Computed values

compound	symmetry	theory	result
Th₂AmAs₃	Immm	r²SCAN+rVV10	n(As 4s) per atom summed over filled states 1.4; barycentre of the filled part of the As 4s band referenced to the Fermi energy -10.78 eV; n(As 4p) per atom summed over filled states 3.6; barycentre of the filled part of the As 4p band referenced to the Fermi energy -2.88 eV
NbNi₂B₂	I4/mmm	DFT-r2SCAN	plasma frequency ωp 4.99 eV; root-mean-square Fermi velocity 4.75 ×10⁵ m/s; ρ0 × λ 10.3 ×10⁻¹⁶ Ω m²; minimum plasma energy ħω_p 4.14 eV; largest principal plasma frequency 6.34 eV; electrical resistivity times electron mean free path (ρ·λ) for transport along the best axis 6.72 ×10⁻¹⁶ Ω m²
NbMnSi	P6̄2m	DFT-r2SCAN	PDOS(EF) of niobium 4d orbitals per eV per atom of Nb 0.69; PDOS(EF) of manganese 3d orbitals per eV per atom of Mn 0.77; PDOS(EF) of silicon 3p orbitals per eV per atom of Si 0.12
ScHf	Pmmn	DFT-r2SCAN	Fermi-level DOS including spin-orbit effects 1.31 per eV per atom; cohesive energy Ec including the spin-orbit interaction 5.00 eV atom⁻¹